Simulation summary

* Sb<sub>2</sub>O<sub>3</sub> (P2<sub>1</sub>/c, No. 14), -3.6% (010) biaxial strain, out-of-plane dimension fixed: rVV10 lowest optical phonon frequency at Γ (imaginary shown as negative) 32.42 cm^-1